Q: What does ωB97M(2)//PBE0-D3(BJ) give for the gas-phase reaction Al(CH3)ClF → AlF + CH3Cl (remark: not checked against measurements)?
A: The reaction enthalpy at 298 K is 276.7 kJ/mol.

Q: What does DFT-r2SCAN give for a Zn atom (with a share of the trapped electrons; neighbours O at 1.92, 1.97 and 2.01 Å; nearest metal In at 2.70 Å; 4.62 Å from the defect) at interstitial H (charge -1; as a hydroxyl; nearest metals In at 2.5 Å, In at 2.7 Å, Ga at 2.9 Å, In at 3.0 Å and Ga at 3.0 Å) in amorphous InGaZnO4 of low density (5.53 g/cm³) (remark: not checked against measurements; a learned potential made the glass; it may ionize in a larger cell; metals trap two of the electrons, and in HSE06 such forms are almost never as stable as charge +1; without the cell's charged background, about 0.2 eV higher per unit of positive charge; with the core hole its sign may differ)?
A: The initial-state Zn 1s core-level binding energy shift relative to the Zn average in the defect-free film is 0.30 eV and the initial-state Zn 1s core-level binding energy shift relative to the same atom in the defect-free structure is 0.64 eV.

Q: What does scalar-relativistic r²SCAN give for an isolated pair of neutral Zn and Rh atoms (lowest electronic state found)?
A: The excitation energy from the lowest to the next electron configuration found at 2.2 Å is 0.38 eV.

Q: What does ωB97X-D3(BJ) give for gaseous OSiMe3⁺ (singlet, rearranged, cation of: trimethylsiloxyl radical)?
A: The zero-point vibrational energy (ZPVE) is 3.183 eV.